Computed values

At the HSE06 level, tetragonal Ga4Sc2Ca4O13 in I-42m (remark: doubtful: it includes the strain energy of another functional's geometry) shows a mixing enthalpy with respect to I-43m Ca4Sc6O13 and I-43m Ca4Ga6O13 of 3.982 meV/atom.